First-principles data

Task: estimate the r2SCAN result for SiO2/Si(111) interface with a nearby oxygen vacancy (at a depth of 5.6 Å in amorphous SiO2 from interface 2, 2-fold coordinated by Si) (remark: one site in one model; shallow levels aren't counted).
Answer: stable defect charge state q from VBM to CBM of Si 0.00 e